[PBE] Ge2Si3O10 (C2), In-on-Ge substitution (InGe), 1 out of 4: net spin moment of the cell = 1 μB, largest spin moment on one atom = 0.172 μB
[PBE] GeSiO4(100) surface (P-42_1m), 4.4 Å thick film: electron affinity = 4.1 eV